DFT results

Compound  Case  Method  Remark  C_Q (e²qQ/h) of ⁷¹Ga [MHz]  Electric field gradient asymmetry parameter
amorphous InGaZnO4 (cooled at 270 K/ps)  Ga atom (bonded to 4 O; 3.09 Å from the defect) at interstitial H (charge -1; as H on metal; nearest metals Ga at 1.6 Å, Zn at 2.3 Å, Zn at 2.5 Å, In at 3.1 Å and Ga at 3.1 Å)  DFT (r2SCAN)  such values missed their lab check; a learned potential made the glass; usually not the lowest form at this charge  20.8  0.74